Calculated properties

We ran WC on a neutral Co-on-Ru antisite in MgRuCoSi in F-43m (32-atom cell) and found that its near-Fermi-level density of states (DOS, window half-width ≈ 0.4 eV) is 0.621 states/eV per atom. We ran AM05 on B2 PdCu and found that its near-Fermi-level density of states (DOS, window half-width ≈ 0.4 eV) is 1.164 states/eV per atom. When Ni substituting for Cr in Zr2CrZn in P4/mmm (1 in 8) is calculated with PBEsol, the near-Fermi-level density of states (DOS, window half-width ≈ 0.4 eV) is 1.088 states/eV per atom, the spin polarisation near the Fermi level is -10.54 % and the maximum local spin moment is 0.749 μB. When intermetallic Sc$_2$TaNbPd$_{12}$ in #139 is calculated with SCAN, the near-Fermi-level density of states (DOS, window half-width ≈ 0.4 eV) is 0.414 states/eV per atom.